Calculated properties

Calculations on SrCd2P2 [P-3m1] with AFQMC on the volume (with the RPA's size correction) yield a bulk modulus from auxiliary-field quantum Monte Carlo of 65.1 GPa, a volume from auxiliary-field quantum Monte Carlo of 23.59 Å^3/atom and a volume correction ΔV/V from AFQMC of -1.7 %.

Calculations on the BaIn6(041) surface [Cmmm] with r2SCAN yield a workfunction of 3.74 eV.

Experiment gives BeTe (F-43m) a cohesive energy of 661 kJ/mol (heats of formation). Calculations on BeTe [F-43m] with the RPA on formation and cohesion (on r2SCAN's orbitals) yield a cohesive energy in the random-phase approximation of 3.27 eV per atom and a RPA formation energy of -0.57 eV per atom.

With r2SCAN, we obtain for Gd2Fe2Br [P63/mmc] a bulk modulus K of 64 GPa.

Calculations on antiperovskite Sc3AlC [Pm-3m] with r2SCAN yield a total magnetic moment per atom of 0.00 Bohr magnetons per atom.

With r2SCAN+DMFT at 600 K with a fixed double counting, we obtain for Mn5Ge [Cmmm] (double counting: fixed, bands: r2scan, kelvin: 600) a proportion of states on the magnetic ions at the poorer edge of the DMFT band gap, defined as 0 if the gap is absent or set by a broad band of 0.00 %.

With G0W0 with the Bethe-Salpeter equation (from r2SCAN), we obtain for pseudobrookite Sc2TiO5 a lowest zero-momentum exciton energy EX (G0W0/BSE) of 4.42 eV and a theoretical excitonic binding energy entering the optical bandgap of 1.06 eV.

With evGW0, we obtain for ScAl3N4 [Amm2] a theoretical band gap of 4.74 eV.

Calculations on Th2NbB6C3 [P6/mmm] with PBEsol yield an average volume per atom of 10.8 Å^3/atom.

Calculations on the LiBaN(011) surface [Pnma] with r2SCAN yield a surface energy σ of 0.40 J/m^2.

With r2SCAN+U, we obtain for perovskite YGaO3 [Pnma] (no spin) a volumetric mass density of 6.25 g cm⁻³.

Calculations on Rb2Te (dirubidium telluride) [P63/mmc] with r2SCAN yield a formation energy from the elements of -1.18 eV per atom.

With r2SCAN+rVV10, we obtain for YZnAsO [P4/nmm] an average volume per atom of 17.0 Å^3/atom.

Calculations on dolomite-type SrSn(BO3)2 with r2SCAN yield a bulk modulus K of 118 GPa.

With r2SCAN, we obtain for 2H-YCuO2 [P63/mmc] an average volume per atom of 15.3 Å^3/atom.

With r2SCAN+rVV10, we obtain for the CdGaSbS(01-18) surface [R3m] a surface energy σ of 0.61 J/m^2.